Calculated properties

## InGaAlP3 (space group Cm)
PBEsol results
volume per atom: 22 Å3/atom

## GeSc2Se4 (space group I-4m2)
PBE results
volume per atom: 24 Å3/atom

## Fe2HfW (space group P4/mmm)
MACE-MPA-0 (machine-learned potential) results
volume per atom: 14 Å3/atom

## C5NNb3Ta3 (space group Pm)
MACE-MPA-0 (machine-learned potential) results
volume per atom: 12 Å3/atom